DFT results

Q: What does PET-OMAD-S (machine-learned potential) give for ScCsSeTe (space group Fmmm) (remark: without LO-TO splitting)?
A: The top optical phonon is 301 cm⁻¹.